Computed values

When F on O's site in amorphous In-Zn oxide (In:Zn = 1:1) (at an O site originally bonded to Zn at 1.96 Å, In at 2.02 Å, In at 2.14 Å) is calculated with HSE06 (relaxed in HSE06) (remark: a learned potential made the glass; not checked against measurements; one site in one model), the transition level below conduction band (+1/-1) is -0.94 eV.
When the N_O defect in amorphous InGaZnO4 (mean over 3 sites with 3 In + 1 Ga around the replaced O) is calculated with HSE06 (remark: a learned potential made the glass; not checked against measurements, and a related check on crystals missed; a single hole may be bound too weakly), the transition level below conduction band (+1/0) is 0.91 eV, the transition level below conduction band (0/-1) is 1.10 eV, the transition level above valence band (+1/0) is 1.63 eV and the transition level above valence band (0/-1) is 1.43 eV.
When interstitial H in amorphous In-Zn oxide (In:Zn = 1:2) (156-atom sample no. 5) is calculated with r²SCAN (remark: a learned potential made the glass; not checked against measurements; the RPA puts such levels lower in energy), the transition level below conduction band (+1/-1, between each charge's most stable site, counting only the hydride at -1) is -1.33 eV.
When one N atom replacing one O atom in amorphous In-Ga-Zn oxide (In:Ga:Zn atomic ratio 3:1:2) (at an O site originally bonded to In at 2.08 Å, In at 2.09 Å, In at 2.12 Å) is calculated with HISS (remark: a learned potential made the glass; not checked against measurements, and a related check on crystals missed; a single hole may be bound too weakly; one site in one model), the transition level below conduction band (+1/0) is 1.63 eV, the transition level below conduction band (0/-1) is 0.41 eV, the transition level above valence band (+1/0) is 1.41 eV and the transition level above valence band (0/-1) is 2.64 eV.